{"compound": "Ca2Zn6Si3", "space_group": "P-62m", "method": "DFT-r2SCAN", "intraband plasma frequency [eV]": 3.16, "rms Fermi velocity ⟨v_F²⟩^(1/2) [×10⁵ m/s]": 5.96, "resistivity–mean free path product (ρλ) [×10⁻¹⁶ Ω m²]": 31.0, "min. plasma freq. [eV]": 2.29, "largest principal plasma frequency [eV]": 4.41, "electrical resistivity times electron mean free path (ρ·λ) for transport along the best axis [×10⁻¹⁶ Ω m²]": 16.7}
{"compound": "La3Fe4Al2", "space_group": "C2/m", "method": "DFT-r2SCAN", "intraband plasma frequency [eV]": 1.65, "rms Fermi velocity ⟨v_F²⟩^(1/2) [×10⁵ m/s]": 1.88, "resistivity–mean free path product (ρλ) [×10⁻¹⁶ Ω m²]": 36.3, "min. plasma freq. [eV]": 1.29, "largest principal plasma frequency [eV]": 1.90, "electrical resistivity times electron mean free path (ρ·λ) for transport along the best axis [×10⁻¹⁶ Ω m²]": 28.0}
{"compound": "Ta2NbP", "space_group": "Cmcm", "method": "DFT-r2SCAN", "intraband plasma frequency [eV]": 3.92, "rms Fermi velocity ⟨v_F²⟩^(1/2) [×10⁵ m/s]": 4.87, "resistivity–mean free path product (ρλ) [×10⁻¹⁶ Ω m²]": 16.6, "min. plasma freq. [eV]": 3.83, "largest principal plasma frequency [eV]": 4.02, "electrical resistivity times electron mean free path (ρ·λ) for transport along the best axis [×10⁻¹⁶ Ω m²]": 16.3}
{"compound": "Zr5Co", "space_group": "Cm", "method": "DFT-r2SCAN", "intraband plasma frequency [eV]": 2.33, "rms Fermi velocity ⟨v_F²⟩^(1/2) [×10⁵ m/s]": 1.95, "resistivity–mean free path product (ρλ) [×10⁻¹⁶ Ω m²]": 19.4, "min. plasma freq. [eV]": 1.82, "largest principal plasma frequency [eV]": 3.03, "electrical resistivity times electron mean free path (ρ·λ) for transport along the best axis [×10⁻¹⁶ Ω m²]": 12.1}